DFT results

- TiBr₃ in R3̄, neutral titanium-on-bromine antisite defect (Ti_Br), simulation box of 32 atoms: PBE+D3(BJ) spin polarization around the Fermi energy 69.30 %, net magnetic moment of the simulation cell (spin only) 9 Bohr magnetons, largest local magnetic moment (spin contribution) 1.045 Bohr magnetons
- TiZrHf₂O₈ in P1: PBE avg. distance from Ti to its 7 NNs 2.134 Å
- SnPbS₂ (112̄0) surface in R3̄m, film 4.2 angstroms in thickness: HSEsol EA 3.19 eV
- double perovskite TiLa₂MgO₆ (010) surface, film 8.4 angstroms in thickness: PBE theoretical energy gap 3.07 eV
- ordered Hf₀.₂₅Zr₀.₇₅C in Pm3̄m, neutral vacancy on the zirconium sublattice (V_Zr), simulation box of 32 atoms: r2SCAN density of states N(E) averaged over approximately E_F ± 0.4 eV 0.246 states/eV per atom
- AlInO₃ (112̄0) surface in R3m, film 8.1 angstroms in thickness: MACE-MPA-0 (machine-learned potential) specific surface energy 1.12 J m-2
- bcc Fe (001) surface, film 11.3 angstroms in thickness: PET-OMat-S (machine-learned potential) specific surface energy 2.67 J m-2 [measured: Fe (δ, Im-3m): mean surface energy 2.08 J/m² (at the melting point)]
- WVN₂ in P6̄m2, oxygen replacing nitrogen (O_N), 5.56% O-doped: PBE density of states N(E) averaged over approximately E_F ± 0.4 eV 0.518 states/eV per atom